DFT results

- MoV₃O₆ in No. 146: r2SCAN+U lowest zone-center optical phonon frequency 205 cm⁻¹
- SrFeTeO6 in C2: r2SCAN meta-GGA lowest zone-center optical phonon frequency 123 cm⁻¹
- CoSr₂O₃ in No. 71: r2SCAN+rVV10 lowest zone-center optical phonon frequency 127 cm⁻¹, ω_max(Γ) without LO-TO splitting 549 cm⁻¹
- Sr2YOsO6 in P21/c: r2SCAN meta-GGA lowest zone-center optical phonon frequency 86 cm⁻¹